Simulation summary

r²SCAN predicts that Cd3MgZn2O6 (space group P31m) has a volume of 14 Å³/atom.

PBE gives Ca2AgAuP2 (space group P-6m2) a density of 5.828 g/cm³, a mean distance to the nearest neighbour of 2.720 Å, a lattice constant a of 4.314 Å, a lattice constant c of 7.902 Å and a mean distance from the Ca site to its 12 nearest neighbours of 3.179 Å.